{"compound": "Cs2HgI4", "space_group": "P21/m", "method": "r²SCAN+rVV10", "magnetic moment [μB/atom]": 0.00}